| formula | symmetry | case | functional | volume [Å³/atom] |
|---|---|---|---|---|
| monoclinic W3Ge2Si4 | Cm | pressurized to 2 GPa | PET-OMAD-S (machine-learned potential) | 14 |